Calculated properties

the aqueous cleavage of the Ga-O bond of GaF2(H2O)-OGa(OH)2(H2O) (a cluster model of Ga2O3) by HF2⁻, 3 further explicit waters, etchant at 1 mol/L, a path on which the metal first binds the new group | PBE0-D3(BJ)/SMD//B3LYP-D4 (remark: this method missed its lab check; the change with temperature is unreliable; the metal has fewer neighbors than in many solids, so may react far more easily than its film; the metal may hold too few waters; ωB97M-V's barriers on metals are below measured ones; forms with a further bridge, which can be much lower, were left out) | per-bond log10 TST rate (rate in s⁻¹) for 1 M etchant at T = 80 °C 9.9
reaction Si(SiH₃)₂(OH)-SiH₃ + HF₂⁻ (Si-Si cleavage, aqueous, Si cluster model), 3 further explicit waters, etchant at 1 mol/L, associative path | LC-ωPBE-D3(BJ)/SMD//B3LYP-D4 (remark: this method missed its lab check; the change with temperature is unreliable; rough, as its top isn't a saddle) | per-bond log10 TST rate (rate in s⁻¹) for 1 M etchant at T = 80 °C -3.1
Si–Si bond oxidation by HO₂⁻ in water at a SiHF-Si edge site of the H-capped Si10 cage cluster modeling Si(100), 3 further explicit waters, etchant at 1 mol/L, multistep oxidation | PBE0-D3(BJ)/SMD//B3LYP-D4 (remark: this method missed its lab check; the change with temperature is unreliable) | per-bond log10 TST rate (rate in s⁻¹) for 1 M etchant at T = 80 °C 7.5
acidic Si–O hydrolysis (cluster: Si(OH)F₂-OSi(OH)₃, model for: SiO₂, etchant: aq. H₃O⁺), 3 further explicit waters, etchant at 1 mol/L, associative path | PBE0-D3(BJ)/SMD//B3LYP-D4 (remark: this method missed its lab check; the change with temperature is unreliable; probably too high, as the hydronium must stay beside the bond) | per-bond log10 TST rate (rate in s⁻¹) for 1 M etchant at T = 80 °C 0.3 | per-bond log10 TST rate (rate in s⁻¹) for 1 M etchant at T = 160 °C 0.6
aqueous cleavage of the Y-O bond of Y(OH)2(H2O)-OSi(OH)3 (a cluster model of a silicate of Y) by acid hydrolysis with H3O⁺, 3 further explicit waters, etchant at 1 mol/L, hydrolysis | r²SCAN-D4/SMD//B3LYP-D4 (remark: this method missed its lab check; the change with temperature is unreliable; the metal has fewer neighbors than in many solids, so may react far more easily than its film; the metal may hold too few waters; ωB97M-V's barriers on metals are below measured ones; forms with a further bridge, which can be much lower, were left out) | per-bond log10 TST rate (rate in s⁻¹) for 1 M etchant at T = 80 °C 8.1 | per-bond log10 TST rate (rate in s⁻¹) for 1 M etchant at T = 160 °C 8.8
wet-etch step in which HCl in water breaks the Ga-N bond of the GaN cluster model GaCl₂(H₂O)-NH₂, 3 further explicit waters, etchant at 1 mol/L, its parts already together, a path on which the metal first binds the new group | ωB97M-V/C-PCM//B3LYP-D4 (remark: this method missed its lab check; the change with temperature is unreliable; the metal has fewer neighbors than in many solids, so may react far more easily than its film; the metal may hold too few waters; ωB97M-V's barriers on metals are below measured ones) | log10 of the per-bond transition state theory rate in s⁻¹ at 80 °C with 1 M preformed etchant complex 5.3
the aqueous cleavage of the Ge-Si bond of GeH(SiH3)(OH)-SiH3 (a cluster model of SiGe) by F⁻, 3 further explicit waters, etchant at 1 mol/L, direct path with no adduct | LC-ωPBE-D3(BJ)/SMD//B3LYP-D4 (remark: this method missed its lab check; the change with temperature is unreliable; ωB97M-V's barriers for Ge and SiGe are far above those from measured etch rates) | per-bond log10 TST rate (rate in s⁻¹) for 1 M etchant at T = 80 °C -11.7
the aqueous cleavage of the Ge-O bond of Ge(OH)3-OSiH3 (a cluster model of SiGe's oxide) by H2O2 (keeping its O-O bond), 3 further explicit waters, etchant at 1 mol/L, associative path | ωB97M-V/C-PCM//B3LYP-D4 (remark: this method missed its lab check; the change with temperature is unreliable) | per-bond log10 TST rate (rate in s⁻¹) for 1 M etchant at T = 80 °C 0.1
combined attack of HF and H₃O⁺ on an Al(OH)₂(H₂O)-NHAl(OH)₂(H₂O) cluster representing AlN with Al–N bond rupture in aqueous medium, 3 further explicit waters, etchant at 1 mol/L, its parts already together, a path on which the metal first binds the new group | r²SCAN-D4/SMD//B3LYP-D4 (remark: this method missed its lab check; the change with temperature is unreliable; the metal has fewer neighbors than in many solids, so may react far more easily than its film; the metal may hold too few waters; ωB97M-V's barriers on metals are below measured ones; forms with a further bridge, which can be much lower, were left out) | log10 of the per-bond transition state theory rate in s⁻¹ at 80 °C with 1 M preformed etchant complex 2.1
aqueous-phase oxidation of the silicon–hydrogen bond in SiHF₂-H by peroxyacetic acid, 3 further explicit waters, etchant at 1 mol/L, multistep oxidation | r²SCAN-D4/SMD//B3LYP-D4 (remark: this method missed its lab check; the change with temperature is unreliable) | per-bond log10 TST rate (rate in s⁻¹) for 1 M etchant at T = 80 °C 8.0
aqueous cleavage of the B-O bond of B(OH)2-OPO(OH)2 (a cluster model of borophosphosilicate glass) by water, 3 further explicit waters, in pure water, associative path | DLPNO-CCSD(T)/CBS//B3LYP-D4 plus ωB97M-V/SMD solvation (remark: this method missed its lab check; the change with temperature is unreliable) | log₁₀(k_TST/s⁻¹) per bond (pure H₂O, 80 °C) 9.2 | log₁₀(k_TST/s⁻¹) per bond (pure H₂O, 160 °C) 8.2
wet-etch step in which HF in water breaks the In-P bond of the InP cluster model In(OH)₂(H₂O)-PH₂, 3 further explicit waters, etchant at 1 mol/L, a path on which the metal first binds the new group | ωB97M-V/C-PCM//B3LYP-D4 (remark: this method missed its lab check; the change with temperature is unreliable; the metal has fewer neighbors than in many solids, so may react far more easily than its film; the metal may hold too few waters; ωB97M-V's barriers on metals are below measured ones) | per-bond log10 TST rate (rate in s⁻¹) for 1 M etchant at T = 80 °C -0.8
Si-O bond breaking by HF₂⁻(aq) in SiO₂ modeled as a Si(OH)F₂-OSiH₃ cluster, 4 further explicit waters, etchant at 1 mol/L, associative path | PBE0-D3(BJ)/SMD//B3LYP-D4 (remark: this method missed its lab check; the change with temperature is unreliable) | per-bond log10 TST rate (rate in s⁻¹) for 1 M etchant at T = 80 °C 6.9
the aqueous cleavage of the In-O bond of In(OH)2(H2O)-OSn(OH)3 (a cluster model of an oxide of In, Ga, Zn or Sn, such as IGZO or ITO) by HF2⁻, 3 further explicit waters, etchant at 1 mol/L, a path on which the metal first binds the new group | LC-ωPBE-D3(BJ)/SMD//B3LYP-D4 (remark: this method missed its lab check; the change with temperature is unreliable; rough, as its top isn't a saddle; the metal has fewer neighbors than in many solids, so may react far more easily than its film; the metal may hold too few waters; ωB97M-V's barriers on metals are below measured ones; forms with a further bridge, which can be much lower, were left out) | per-bond log10 TST rate (rate in s⁻¹) for 1 M etchant at T = 80 °C 8.0
Si–Si bond scission in Si(SiH₃)F₂-SiH₃ (Si cluster model) by aqueous HF in the presence of HCl, 3 further explicit waters, etchant at 1 mol/L, its parts already together, associative path | ωB97M-V/C-PCM//B3LYP-D4 (remark: this method missed its lab check; the change with temperature is unreliable) | log10 of the per-bond transition state theory rate in s⁻¹ at 80 °C with 1 M preformed etchant complex -7.8
aqueous oxidation of the Si-Sb bond of SiH2(OH)-SbH2 (a cluster model of antimony-doped silicon) by HO2⁻, 3 further explicit waters, etchant at 1 mol/L, multistep oxidation | ωB97M-V/C-PCM//B3LYP-D4 (remark: this method missed its lab check; the change with temperature is unreliable) | per-bond log10 TST rate (rate in s⁻¹) for 1 M etchant at T = 80 °C 7.9
aqueous etch step in which water breaks the Si-H bond of SiGe (modeled as the cluster Si(GeH₃)(OH)₂-H), 3 further explicit waters, in pure water, associative path | r²SCAN-D4/SMD//B3LYP-D4 (remark: this method missed its lab check; the change with temperature is unreliable) | log₁₀(k_TST/s⁻¹) per bond (pure H₂O, 80 °C) 0.4 | log₁₀(k_TST/s⁻¹) per bond (pure H₂O, 160 °C) 1.0
the aqueous cleavage of the Si-O bond of SiF3-OSiH3 (a cluster model of SiO2) by OH⁻, 3 further explicit waters, etchant at 1 mol/L, associative path | r²SCAN-D4/SMD//B3LYP-D4 (remark: this method missed its lab check; the change with temperature is unreliable) | per-bond log10 TST rate (rate in s⁻¹) for 1 M etchant at T = 80 °C 4.3
hydrolysis of the Al–N bond in the AlN cluster model Al(OH)₂(H₂O)-NHAl(OH)₂(H₂O) by H2O in aqueous solution, 3 further explicit waters, in pure water, hydrolysis | LC-ωPBE-D3(BJ)/SMD//B3LYP-D4 (remark: this method missed its lab check; the change with temperature is unreliable; the metal has fewer neighbors than in many solids, so may react far more easily than its film; the metal may hold too few waters; ωB97M-V's barriers on metals are below measured ones; forms with a further bridge, which can be much lower, were left out) | log₁₀(k_TST/s⁻¹) per bond (pure H₂O, 80 °C) 3.0 | log₁₀(k_TST/s⁻¹) per bond (pure H₂O, 160 °C) 3.2
the aqueous cleavage of the Si-H bond of Si(OSiH3)3-H (a cluster model of silicon's native oxide) by water (helped by NH3), 3 further explicit waters, etchant at 1 mol/L, associative path | ωB97M-V/C-PCM//B3LYP-D4 (remark: this method missed its lab check; the change with temperature is unreliable) | per-bond log10 TST rate (rate in s⁻¹) for 1 M etchant at T = 80 °C -1.8
aqueous cleavage of the Si-O bond of Si(CH3)3-OSi(OH)3 (a cluster model of a silylated oxide or low-k film) by F⁻, 3 further explicit waters, etchant at 1 mol/L, associative path | DLPNO-CCSD(T)/CBS//B3LYP-D4 plus ωB97M-V/SMD solvation (remark: this method missed its lab check; the change with temperature is unreliable) | per-bond log10 TST rate (rate in s⁻¹) for 1 M etchant at T = 80 °C -3.4
OH⁻-induced Si–C bond scission in Si(OH)₂F–CH₃ (low-k OSG cluster model) in aqueous solution, 3 further explicit waters, etchant at 1 mol/L, associative path | r²SCAN-D4/SMD//B3LYP-D4 (remark: this method missed its lab check; the change with temperature is unreliable) | per-bond log10 TST rate (rate in s⁻¹) for 1 M etchant at T = 80 °C -7.0
Ge-H bond cleavage in GeH(SiH₃)F-H (SiGe cluster model) by aqueous HF, 3 further explicit waters, etchant at 1 mol/L, associative path | PBE0-D3(BJ)/SMD//B3LYP-D4 (remark: this method missed its lab check; the change with temperature is unreliable; ωB97M-V's barriers for Ge and SiGe are far above those from measured etch rates) | per-bond log10 TST rate (rate in s⁻¹) for 1 M etchant at T = 80 °C -5.8
Si-O bond breaking by HF + H₃O⁺ (aqueous, SiO_xN_y cluster model Si(NH₂)₃-OSiH₃), 3 further explicit waters, etchant at 1 mol/L, its parts already together, associative path | r²SCAN-D4/SMD//B3LYP-D4 (remark: this method missed its lab check; the change with temperature is unreliable; probably overstates the barrier, as another protonated group would leave first) | log10 of the per-bond transition state theory rate in s⁻¹ at 80 °C with 1 M preformed etchant complex -1.8